Calculated properties

With r2SCAN+rVV10, we obtain for Pb substituting for In in Zr2AgIn (space group I4/mmm) (1 in 8) a substitutional energy of 0.10 eV.
With r2SCAN+D3(BJ), we obtain for MoTaTe4 (space group Pmn2_1) a volume per atom of 25.8 Å³ per atom.
Calculations on the point defect C(i)^0 in GaIn2Mg6 (space group P-62m) (27-atom host supercell, chemical potentials taken from the elemental phases) with LAK (remark: doubtful: it includes the strain energy of another functional's geometry) yield an E_form of 2.11 eV.
With r2SCAN, we obtain for NiTeO2 (space group P1) a maximum spin magnetic moment on a single atom of 1.399 Bohr magnetons.
Calculations on the point defect Vac(Cr)^0 (14-fold site) in Cr3V2 (space group I4/mmm) (25-atom host supercell) with SCAN yield an electronic DOS in a window of about ±0.4 eV centered on the Fermi energy of 0.873 states/eV per atom.
With r2SCAN, we obtain for a neutral Ni-on-Si antisite in CaNi3Si2 (space group P6/mmm) (36-atom cell) an average outward displacement of the defect's nearest neighbors of 0.066 angstrom and a displacement d_max of the most displaced host atom of 0.070 angstrom.
With PBEsol, we obtain for the (010) surface of OsMgO4 (space group Cmmm) (t_film = 9.7 Å) a calculated band gap of 0.00 eV.
With r2SCAN, we obtain for the (110) surface of Sc3PdO (space group Cmcm) (12.7 Å film) a ⟨d_NN⟩ of 2.299 angstrom, a slab thickness d between the centres of the outermost atoms of 11.59 angstrom and a closest atom–atom distance of 2.116 angstrom.
Calculations on the (010) surface of GaCsCl3 (space group P-1) (t_film = 6.6 Å) with r2SCAN (remark: doubtful: it includes the strain energy of another functional's geometry) yield a surface energy per unit area of 0.12 J/m².
Calculations on the point defect Cd(Li) in Ti2FeLiO6 (space group R3) (on 1 of 4 sublattice sites) with r2SCAN+rVV10 (remark: not the ground state) yield a calculated largest eigenvalue gap in the neighborhood of the Fermi level of 1.751 eV and a calculated energy gap between occupied and unoccupied states of 0.000 eV.
With PBEsol, we obtain for the (11-20) surface of V2IrC (space group R3m) (4.2 Å film) an electronic DOS in a window of about ±0.2 eV centered on the Fermi energy of 1.279 states/eV per atom.
With HISS, we obtain for CdSbTe2Cl (space group C2/m) a calculated band gap of 1.66 eV.
With r2SCAN, we obtain for Cd3Zn2S5 (space group C2) a calculated band gap of 1.87 eV.
Calculations on Co2Fe6N (space group I4/mmm) with r2SCAN yield an a of 5.733 angstrom, a length of lattice vector c of 6.116 angstrom, a D_calc of 7.716 g/cm^3, a ⟨d_NN⟩ of 2.046 angstrom and a closest atom–atom distance of 1.820 angstrom.
Calculations on the point defect Li(Ir) in A15 IrMo3 (on 1 of 8 sublattice sites) with r2SCAN yield an electronic DOS in a window of about ±0.4 eV centered on the Fermi energy of 0.967 states/eV per atom.
With HSEsol, we obtain for the (001) surface of LaTaO4 (space group I41/a) (11.5 Å film) a CBM depth below vacuum of 2.08 eV.
With PBEsol, we obtain for the point defect Li(Zn) (site 2 of 3) in ordered SrZn2In0.5Al1.5 (space group C222) (on 1 of 12 sublattice sites) (remark: doubtful) a substitutional energy of 0.41 eV.
With HSE06, we obtain for the point defect Ti(Mg) in cubic MgO2 (on 1 of 16 sublattice sites) a substitutional energy of 0.65 eV.
Calculations on the (101) surface of Rh3TiHf2 (space group P4/mmm) (t_film = 8.8 Å) with optB88-vdW yield an electronic DOS in a window of about ±0.2 eV centered on the Fermi energy of 0.928 states/eV per atom.
With r2SCAN, we obtain for a (100) film of Ir2YP2 (≈8-Å-thick layer with the outermost Ir substituted by Rh, indices in the ordered crystal's lattice basis) an electron work function of 4.19 eV.
With SCAN+rVV10, we obtain for the (110) surface of AuMoZr2 (space group P4/mmm) (t_film = 9.6 Å) an electronic DOS in a window of about ±0.2 eV centered on the Fermi energy of 0.825 states/eV per atom.
With r2SCAN, we obtain for Nb substituting for V in tetragonal LaVO4 (space group I41/amd) (1 in 6) an a of 7.490 angstrom, a length of lattice vector c of 6.600 angstrom, a mean distance between the dopant and its 4 nearest neighbours of 1.841 angstrom and a relative change in volume per atom of 1.488 %.
Calculations on the point defect Ta(Nb) in Mo5VNb2 (space group I4/mmm) (25% Ta-doped) with r2SCAN yield an electronic DOS in a window of about ±0.4 eV centered on the Fermi energy of 0.608 states/eV per atom.
Calculations on a neutral Se vacancy (site 3 of 4) in SnGeSi2Se8 (space group C2) (48-atom cell) with optB88-vdW yield a calculated largest eigenvalue gap in the neighborhood of the Fermi level of 1.470 eV and a calculated energy gap between occupied and unoccupied states of 1.470 eV.
With r2SCAN+SOC, we obtain for Ta substituting for Nb (11-fold site) in Nb5Si3 (space group Fmmm) (1 in 20) (remark: doubtful: it includes the strain energy of another functional's geometry) a substitutional energy of 0.13 eV.
With MACE-MPA-0+D3(BJ) (machine-learned potential), we obtain for Sr6TeSe2I6 (space group C2/m) a volume per atom of 38.7 Å³ per atom.
With PET-OMat-S (machine-learned potential), we obtain for Ni4La6N6Sb3P (space group Amm2) a volume per atom of 17.9 Å³ per atom.
With MS1, we obtain for the point defect V(Te)^0 (site 2 of 4) in Ba2GeTe5 (space group Cm) (32-atom host supercell, chemical potentials taken from the elemental phases) (remark: doubtful: it includes the strain energy of another functional's geometry) an E_form of 0.13 eV.
Calculations on the (100) surface of Cd5OS4 (space group I-4m2) (t_film = 4.1 Å) with LDA (remark: doubtful: it includes the strain energy of another functional's geometry) yield a surface energy per unit area of 0.49 J/m².
With LDA, we obtain for the (001) surface of RhSrAs (space group P2_13) (t_film = 9.7 Å) a calculated band gap of 0.00 eV.
Calculations on the (100) surface of Pt3Ni (space group I4/mmm) (7.7 Å film) with HSE06 (remark: doubtful: the cells may be in different spin or electronic states, so their differences needn't come from the stated change) yield a net magnetic moment μ of 0.52 μB per atom.
Calculations on the point defect Bi(Se) (next to 3 Ba, 1 Ca and 2 Sn) in SnCaBa2Se4 (space group P2/m) (on 1 of 16 sublattice sites) with r2SCAN yield an a of 7.762 angstrom, a lattice parameter b of 4.488 angstrom, a length of lattice vector c of 7.838 angstrom, a mean distance between the dopant and its 6 nearest neighbours of 3.276 angstrom and a relative change in volume per atom of 1.462 %.